Task: estimate the rev-vdW-DF2 result for PbSi3C2Ge2 [P3m1].
Answer: lattice constant a 3.192 Å, lattice constant c 15.06 Å, density 5.759 g/cm³, mean distance to the nearest neighbour 2.164 Å, shortest distance from Pb to its first shell of neighbours 2.452 Å and longest distance from Pb to its first shell of neighbours 2.452 Å

Task: estimate the DFT-PBE result for Co6HfZr2Si6 [C2/m] (ε = +1.5% along [100], all other strain components zero).
Answer: density of states within about 0.4 eV of the Fermi level 0.596 states/eV per atom, energy relative to the unstrained cell 2.969 meV/atom and uniaxial stress, positive in tension 4.748 GPa

Q: What does PBE+D3(BJ) give for TaWS4 [P-6m2] (at 1 GPa)?
A: The volume is 17.8 Å³/atom.

Task: estimate the DFT-PBE result for HfTiO4 [P21212] (-3% (001) biaxial strain, out-of-plane dimension fixed).
Answer: computed smallest direct gap 2.835 eV

Q: What does DFT-PBE give for Ba2SrZr2SnO9 [P3m1] (-1% biaxial strain in the (0001) plane)?
A: The strain normal to the (0001) plane is 0.736 %.

Task: estimate the PET-MAD-S 1.6 (machine-learned potential) result for Ba3Hf3Al2 [P-4m2].
Answer: energy of formation 0.43 eV/atom

Q: What does optB86b-vdW give for Co4AgCu3 [I4/mmm] (ε = +2.4% along [001], all other strain components zero)?
A: The net moment is 0.86 μB/atom.

Task: estimate the DFT-PBEsol result for Zr3CN [R-3].
Answer: lattice constant a 5.655 Å, lattice constant c 15.81 Å, density 6.820 g/cm³ and mean distance to the nearest neighbour 2.269 Å